Calculated properties

r2SCAN+rVV10 run on IrTeF7 (No. 2) finished: net spin moment = 0.00 μB per atom
r²SCAN run on Fe2CoNi2Pt (P4/mmm) finished: net spin moment = 1.62 μB per atom